Computed values

We ran r²SCAN on SrPdP in P213 and found that its mean Bader basin volume (Sr) is 19.3 Å³, its mean Bader basin volume (Pd) is 23.9 Å³ and its mean Bader basin volume (P) is 23.1 Å³.
When Al2NiPt6 in Fmmm is calculated with r²SCAN, the quadrupole coupling size (Al) is 3.68 MHz and the highest NQR line (Al) is 1.07 MHz.
When NbSbSn in Fmmm is calculated with r²SCAN, the wavelength (dip in reflectance) is 720 nm and the reflectance (dip in reflectance) is 48 %.
We ran r²SCAN on CuAg2Al6 in Immm and found that its elastic constant (C44) is 56.6 GPa, its elastic constant (C55) is 31.8 GPa and its elastic constant (C66) is 59.5 GPa.
When Eu(CH3ON)2(HCO2)3 in C2 is calculated with HSE06, the theoretical least direct gap is 3.16 eV.
We ran r²SCAN on Ca3GePt3 in C2/m and found that its shear modulus is 25.7 GPa, its Young's modulus is 69.1 GPa, its Poisson ratio is 0.34, its density is 8.38 g/cm³, its hydrostatic bulk modulus is 73.2 GPa and its universal anisotropy index is 0.45.
When Ag5CuMg6 in Cmmm is calculated with r²SCAN, the interband ε2 (3 eV) is 3.8 and the interband ε2 (5 eV) is 2.4.
When Ca5Cl5Ga in C2/m is calculated with HSE06, the theoretical least direct gap is 1.08 eV and the theoretical band gap with spin-orbit coupling is 1.02 eV.